Computed values

r2SCAN gives Fe2VAl in I-4m2 a largest site-resolved magnetic moment of 2.71 μ_B, a net magnetization of 0.73 T and a Fermi-level spin polarization magnitude of 30 %.
PBEsol predicts that Yb4Bi3 in I-43d has a D_calc of 10.63 g/cm³ and a N(EF) of 1.86 per eV per atom.
r2SCAN predicts that AgMg4V3O12 in I-42d has an average volume per atom of 11.5 Å^3/atom.
r2SCAN gives Mo4O7F in P1 a bulk elastic modulus of 240 GPa.